Calculated properties

YSeS (space group P1) / r²SCAN+D3(BJ)-ATM / E_mix (ref. YS₂ and YSe₂, both C2/m) 22.75 meV/atom
tantalum vanadium germanide (TaVGe) (space group P4/nmm, no. 129), (100)-oriented surface, 3.6 Å thick film / PET-OMat-S (machine-learned potential) / surface energy σ 2.18 J m-2